{"formula": "CsCl-type CaCd", "xc": "PET-MAD-S 1.6 (machine-learned potential)", "formation enthalpy [eV atom⁻¹]": -0.37}